Simulation summary

With DFT-PBEsol, we obtain for Al₃Co₄Si in R3, no. 146 (+0.8% biaxial strain parallel to (0001)) a net magnetization of 0.0 μ_B/atom.
With DFT-r2SCAN, we obtain for Mo₃TaN₄ in P3̄m1, no. 164 (remark: doubtful: it includes the strain energy of another functional's geometry) an E_form of -0.6 eV per atom.
Calculations on LuTlS₂ in R3̄m, no. 166 (under uniaxial strain of -1% in the [0001] direction) with DFT-PBEsol yield a ΔE vs. the undeformed cell of 0.675 meV/atom and a stress along the uniaxial loading direction (positive for tension) of -0.803 GPa.
Calculations on TiSi₂O₆ in C222, no. 21 (under uniaxial strain of +2% in the [100] direction) with DFT-PBEsol yield a maximum distance from Si to its first-shell neighbors of 1.628 Å and a mean transverse strain ε_trans of -0.690 %.